DFT results

crystal & symmetry & system & measured & theory & remark & result \\
\hline
cubic BrLi$_6$O$_5$P & F$\bar{4}$3m, cubic & - & - & HISS & - & computed widest gap near the Fermi level 7.963 eV; computed gap between filled and empty levels 7.963 eV \\
orthorhombic AuLaS$_2$ & Pbcm, orthorhombic & point defect Y$_{La}$, 1/8 substitution & - & HSE06 & - & computed widest gap near the Fermi level 2.040 eV; computed gap between filled and empty levels 2.040 eV \\
orthorhombic Ag$_3$AsS$_4$ & Pmn2$_1$, orthorhombic & - & - & evGW0@r²SCAN & doubtful & computed widest gap near the Fermi level 1.355 eV \\
tetragonal Fr$_2$H$_4$Pt & I4/mmm, tetragonal & point defect V$_{H}^{0}$, 28-atom supercell & - & HSE06 & - & computed widest gap near the Fermi level 1.851 eV; computed gap between filled and empty levels 1.129 eV; net spin moment of the cell 1 μB; largest spin moment on one atom 0.126 μB \\
WMo3Se6Te2 & P-6m2 & P substituting for Te, 1 in 6 & - & DD-RSH-CAM & doubtful & computed widest gap near the Fermi level 0.524 eV; net spin moment of the cell 0.500 μB; largest spin moment on one atom 0.084 μB \\
monoclinic C$_2$NH$_8$Br & P2$_1$/m, monoclinic & point defect Cl$_{Br}$, 1/4 substitution & - & LDA & - & computed widest gap near the Fermi level 4.917 eV; computed gap between filled and empty levels 4.917 eV \\
cubic AgBC$_4$N$_4$ & P$\bar{4}$3m, cubic & point defect Br$_{N}$, 1/16 substitution & - & HISS & doubtful & computed widest gap near the Fermi level 3.261 eV \\
triclinic Cs$_2$PSe$_5$ & P$\bar{1}$, triclinic & point defect Te$_{P}$, 1/4 substitution & - & HSE06 & - & computed widest gap near the Fermi level 1.264 eV; computed gap between filled and empty levels 0.927 eV; net spin moment of the cell 1 μB; largest spin moment on one atom 0.274 μB \\
monoclinic Mg$_3$O$_8$Sc$_2$Si & Cm, monoclinic & - & - & HSE06 & - & computed widest gap near the Fermi level 5.650 eV; computed gap between filled and empty levels 5.650 eV \\
PbSe2 & I4/mcm, no. 140 & Er dopant on a Pb site, site fraction 1/8 & - & HSE06 & - & computed widest gap near the Fermi level 0.741 eV; computed gap between filled and empty levels 0.000 eV; net spin moment of the cell 4 μB; largest spin moment on one atom 2.979 μB \\
tetragonal BaCuPS$_4$ & I$\bar{4}$, tetragonal & point defect V$_{P}^{0}$, 28-atom supercell & - & HSE06 & - & computed widest gap near the Fermi level 2.220 eV; computed gap between filled and empty levels 0.393 eV; net spin moment of the cell 1 μB; largest spin moment on one atom 0.328 μB \\
akimotoite (MgO$_3$Si) & R$\bar{3}$, rhombohedral & point defect Pb$_{Si}$, 1/8 substitution & undoped MgO3Si (enstatite, Pbca): band gap 8.8 eV (300 K, normal-incidence specular reflectance) & r²SCAN0 & - & computed widest gap near the Fermi level 6.513 eV; computed gap between filled and empty levels 6.513 eV \\
alpha-Y2Si2O7 & P-1 & neutral O vacancy (site 10 of 14), 44-atom cell & - & PBE0 & - & computed widest gap near the Fermi level 5.532 eV; computed gap between filled and empty levels 5.532 eV \\
In2Al2AsSb3 & C2 & Zn substituting for In, 1 in 8 & - & HSE06 & - & computed widest gap near the Fermi level 1.050 eV; computed gap between filled and empty levels 0.000 eV \\
triclinic Cd$_3$Pb$_3$S$_5$Se & P1, triclinic & point defect Cd$_{Pb}^{0}$ (site 2 of 3), 24-atom supercell & - & LDA & - & computed widest gap near the Fermi level 0.688 eV; computed gap between filled and empty levels 0.688 eV \\
cubic CsYbBr3 & Pm-3m & - & - & HLE16 & 4f levels left out & computed widest gap near the Fermi level 5.981 eV; computed gap between filled and empty levels 5.981 eV \\
tetragonal O$_4$SiZr & I4$_1$/amd, tetragonal & - & band gap 6.5 eV (body-centred tetragonal, approximate experimental value) & M05-2X & - & computed widest gap near the Fermi level 10.12 eV; computed gap between filled and empty levels 10.12 eV \\
trigonal CdS$_7$SeZn$_7$ & P3m1, trigonal & point defect O$_{i}^{0}$, 48-atom supercell & - & HSE06 & - & computed widest gap near the Fermi level 1.769 eV; computed gap between filled and empty levels 1.769 eV \\
CaLaAgSe3 & Cmcm & neutral Se-on-Ag antisite, 36-atom cell & - & DD-RSH-CAM & doubtful: the cell's symmetry or starting geometry may have kept it from a lower structure & computed widest gap near the Fermi level 1.429 eV \\
tetragonal Cd$_4$MnSe$_4$Te & I$\bar{4}$, tetragonal & point defect P$_{Te}$, 1/4 substitution & - & HSE06 & - & computed widest gap near the Fermi level 1.249 eV; net spin moment of the cell 19 μB; largest spin moment on one atom 4.449 μB \\
rhombohedral Ge$_2$Si$_9$Sn & R3, rhombohedral & point defect N$_{Ge}$ (site 2 of 2), 1/8 substitution & - & LDA & doubtful & computed widest gap near the Fermi level 0.208 eV \\
monoclinic ordered HfS$_{0.25}$Se$_{1.75}$ & Pm, monoclinic & point defect V$_{Se}^{0}$ (site 3 of 7), 24-atom supercell & - & HSE06+D3(BJ) & doubtful: the moment doesn't fit the electron count, so bands are partly filled on this k-mesh & computed widest gap near the Fermi level 0.412 eV; computed gap between filled and empty levels 0.000 eV; net spin moment of the cell 1.25 μB; largest spin moment on one atom 0.186 μB \\
orthorhombic AlIn$_5$P$_4$Sb$_2$ & Pmm2, orthorhombic & - & - & DD-PBE0 & - & computed widest gap near the Fermi level 0.524 eV; computed gap between filled and empty levels 0.524 eV \\
rhombohedral AlCr$_2$S$_6$Sc & R3, rhombohedral & point defect Al$_{Cr}^{0}$ (site 2 of 2), 30-atom supercell & - & rSCAN & - & computed widest gap near the Fermi level 1.040 eV; computed gap between filled and empty levels 1.040 eV \\